Computed values

ReAl$_2$ (No. 194) was studied in DFT (r2SCAN), where its ΔE$_f$ equals 0.2 eV/atom.

CaH$_2$ (No. 225) was studied in DFT (PBEsol), where its ΔE$_f$ equals -0.6 eV/atom. In the lab, CaH2 (Pnma) shows a formation enthalpy of -181.5 kJ/mol (single crystal, 298 K).

ordered Sc$_{0.25}$Ga$_{0.25}$Al$_{0.5}$N (No. 99) was studied in GW (G0W0@PBE), where its computed electronic band gap equals 1.9 eV.

Within DFT (r2SCAN), D022-TiGa$_3$ (biaxially strained by +1% in the (001) plane) is found to have a mean density of states in a window of roughly ±0.2 eV centred on E$_F$ of 0.354 states/eV per atom, a mean Fermi speed of 5.711 10⁵ m/s, an elastic strain energy of 2.617 meV per atom and an average in-plane stress (tensile positive) of 2.616 GPa.

Within PET-MAD-S 1.6 (machine-learned potential), Cd$_2$HgS$_3$ (No. 119) is found to have a mean κ$_{lat}$ (T = 300 K) of 1.199 W m-1 K-1, a κ$_L$ perpendicular to c at 300 K of 1.412 W m-1 K-1 and a Tr(κ$_L$)/3 at 300 K with zero isotopic mass variance of 1.212 W m-1 K-1.

AlBP$_2$ (No. 160) was studied in HSE06@PBE, where its computed electronic band gap equals 1.2 eV.

Within DFT (PBEsol), ZrPtSi (No. 62) (remark: without LO-TO splitting) is found to have a highest optical phonon frequency at Γ of 388 cm^-1.

Within DFT (r2SCAN), rutile SnO$_2$ (biaxially strained by -3% in the (001) plane) is found to have a computed E$_g$ (direct) of 2.045 eV. Experimentally, unstrained SnO2 (P42/mnm) has a band gap of 3.6 eV (bulk).

MgZn$_2$S$_3$ (No. 119) was studied in PET-OMat-S (machine-learned potential), where its V/N equals 21 Å³ per atom.

Within non-SCC DFTB (tight binding), alpha-quartz SiO2 (P3121) (+2.4% biaxial strain in the (0001) plane) is found to have an elastic strain energy of 3.165 meV per atom and an average in-plane stress (tensile positive) of 1.651 GPa.

ordered Hf$_{0.5}$Zr$_{0.5}$TiN (No. 38) was studied in LAK, where its computed electronic band gap equals 0.0 eV.

Within DFT (PBEsol), AlN (uniaxial strain ε = -3% along [1$\bar{1}$00]) is found to have an average electron effective mass of 0.30 m0.

antifluorite Li2Se (Fm-3m) was studied in PBE0, where its computed electronic band gap equals 4.5 eV.

rock-salt RbBr (Fm-3m) (at 4.5 GPa) was studied in DFT (PBEsol), where its ν (Hill average) equals 0.385. As measured, RbBr (rock salt, Fm-3m) at ambient pressure has a Poisson's ratio of 0.298 (single crystal, 295 K, Hill average of single-crystal constants, ultrasonic pulse).

ScIn$_3$ (No. 221) (cell parameters taken from LaIn$_3$) was studied in DFT (PBEsol), where its mean distance to the closest neighbouring atom equals 3.327 Å and its mean bond length between the Sc site and its 12 nearest neighbours equals 3.327 Å.

AlAs (cell parameters taken from GaAs) was studied in DFT (PBEsol), where its computed E$_g$ (direct) equals 1.862 eV. In the lab, unstrained AlAs (F-43m) shows a smallest direct gap of 3.13 eV (Γ point).